crystal  space group  theory  E_f [eV per atom]
monoclinic AgCo5Sn2  No. 6  MACE-MPA-0 (machine-learned potential)  0.17